Computed values

[r2SCAN molecular dynamics] amorphous HfO2 with 6.7 OH per nm², then modified (added HF: 6.7 per nm²), recoil ejection of H2O from the surface, 1.017 eV recoil of H₂O as a whole along the outward surface normal, no covalent bonds to the surface, H outermost, 1.19 nm² cell, 0 K, single trajectory (remark: may be off, as the trajectory didn't conserve energy well; a learned potential made the glass): magnetization integrated over the atomic spheres of the H₂O at 16.3 fs = 0.00 μB, magnetization integrated over the atomic spheres of the H₂O at 34.3 fs = 0.00 μB, magnetization integrated over the atomic spheres of the H₂O at 56.8 fs = 0.00 μB, magnetization integrated over the atomic spheres of the H₂O at 82.3 fs = 0.00 μB, magnetization integrated over the atomic spheres of the H₂O at 112.3 fs = 0.00 μB